r2SCAN run on InGaZnO4 in the amorphous state, O atom (bonded to 3 In and 2 Ga; 2.80 Å from the defect) at an O vacancy holding one H (charge -1; as H on metal; the missing O was bonded to 2 In, 1 Ga and 1 Zn; nearest metals In at 2.1 Å, Ga at 2.1 Å, Zn at 2.2 Å, In at 2.3 Å and Zn at 3.3 Å) (remark: such values missed their lab check; a learned potential made the glass; it may ionize in a larger cell; metals trap two of the electrons, and in HSE06 such forms are almost never as stable as charge +1) finished: quadrupole coupling C_Q of ¹⁷O = -2.68 MHz, field-gradient asymmetry η = 0.82